- tetragonal BiOBr (P4/nmm): rev-vdW-DF2 hole mass (harmonic mean over directions) 1.065 m_e
- NaCuC2 (P4/mmm): MGGAC hole mass (harmonic mean over directions) 1.641 m_e